DFT results

monoclinic Ca$_5$NbO$_6$ (#12) (uniaxially strained by +2.4% along [100]) was studied in hybrid DFT (HSE06), where its calculated band gap equals 0.0 eV. trigonal S$_3$Se$_5$Sn$_3$Zr (#156) (lattice parameters set to TiSn$_3$S$_3$Se$_5$ values) was studied in rSCAN, where its calculated band gap equals 0.7 eV. Within HSE03, orthorhombic Ge$_2$MoNbSi$_2$ (#38) is found to have a calculated band gap of 0.0 eV. monoclinic As$_4$NbTa (#8) (uniaxially strained by +3% along [001]) was studied in SCAN, where its calculated band gap equals 0.0 eV. Pt2NiGa (P4/mmm) (+6.75% shear strain between [001] and [100]) was studied in hybrid DFT (HSE06), where its calculated band gap equals 0.0 eV. Nb2SiC (P63/mmc) (on the lattice of Nb2GaC) was studied in hybrid DFT (HSE06), where its calculated band gap equals 0.0 eV. monoclinic BaSrTe$_4$Ti (#11) was studied in PBE0+SOC, where its calculated band gap equals 2.5 eV. Within hybrid DFT (HSE06), cubic CaF$_6$NaRb$_2$ (#225) (under 3 GPa pressure) (remark: doubtful: a missing or small moment may come from starting with too little spin, or none) is found to have a calculated band gap of 0.0 eV. Within hybrid DFT (HSE06), BaLaCd2Sn2 (P-3m1) is found to have a calculated band gap of 0.0 eV. Within HISS, NbNi8 (I4/mmm) (remark: doubtful: the cell isn't fully relaxed) is found to have a calculated band gap of 0.0 eV. Mo2Pd5Ir (Amm2) (+3.38% shear strain between [100] and [001]) was studied in r2SCAN+SOC, where its calculated band gap equals 0.0 eV. tetragonal MgNOSc (#123) (under 6 GPa pressure) was studied in hybrid DFT (HSE06), where its calculated band gap equals 2.0 eV. Within hybrid DFT (HSE06), trigonal Ca$_2$F$_6$Sr (#162) ((0001) in-plane biaxial strain of +1.6%, no out-of-plane cell relaxation) is found to have a calculated band gap of 8.6 eV. Within HISS, orthorhombic MoW$_2$ (#63) is found to have a calculated band gap of 0.0 eV. Within hybrid DFT (HSE06), monoclinic GeSi$_5$Ta$_2$V (#5) is found to have a calculated band gap of 0.0 eV. hexagonal AlAu (#194) (lattice parameters set to AuSn values) was studied in hybrid DFT (HSE06), where its calculated band gap equals 0.0 eV. In experiments on unstrained AlAu (phase not stated), the band gap is 0 eV (metallic, no gap). Within vdW-DF2, rhombohedral Al$_4$Ni (#166) (remark: doubtful: it relaxed to a cell whose proportions differ from the given one's by over 8%) is found to have a calculated band gap of 0.0 eV. Within DD-r2SCANH, KBiSSe (R3m) is found to have a calculated band gap of 2.3 eV. Within hybrid DFT (HSE06), orthorhombic K$_2$NbO$_6$Ta (#44) is found to have a calculated band gap of 3.6 eV. Experimentally, KTa0.5Nb0.5O3 (alloy) has a band gap of 3.6 eV. Within TASK, NiTi martensite (uniaxially strained by +1% along [100]) is found to have a calculated band gap of 0.0 eV. Measurements on unstrained NiTi (martensite, P21/m) find a band gap of 0 eV (metallic, no gap). Within hybrid DFT (HSE06), Cd4Pb2SSe5 (P3m1) (on the lattice of Cd4Hg2SSe5) is found to have a calculated band gap of 1.3 eV. triclinic AlPS$_2$Se$_2$ (#1) was studied in N12, where its calculated band gap equals 1.8 eV. Nb3Au2 (I4/mmm) (+3% uniaxial strain along [100]) was studied in hybrid DFT (HSE06), where its calculated band gap equals 0.0 eV. Within HSE12s, cubic Ge$_5$N$_8$Si (#216) is found to have a calculated band gap of 3.4 eV. Within hybrid DFT (HSE06), LaYMn2Os2P4 (C222) is found to have a calculated band gap of 0.0 eV. Within DFT (r2SCAN), Ca2LaSe3 (C2/m) is found to have a calculated band gap of 0.0 eV. Within DFT (PBEsol), D019 GeMn$_3$ is found to have a calculated band gap of 0.0 eV. Experimentally, GeMn3 (phase not stated) has a band gap of 0 eV (a metal, no gap). rhombohedral Mg$_4$O$_5$Zn (#166) (under 3 GPa pressure) was studied in TASK, where its calculated band gap equals 5.5 eV. Within sX-LDA, BaCaB2O5 (C2) is found to have a calculated band gap of 5.7 eV. monoclinic Br$_8$CaRa$_2$Sr (#12) (uniaxially strained by +1% along [010]) was studied in hybrid DFT (HSE06), where its calculated band gap equals 5.1 eV. Within DFT (r2SCAN), Os3As2 (P-3m1) (+1.5% shear strain between [0001] and [11-20]) is found to have a calculated band gap of 0.0 eV. NiHfN2 (I41/amd) was studied in hybrid DFT (HSE06) (remark: not the ground state; doubtful), where its calculated band gap equals 0.0 eV.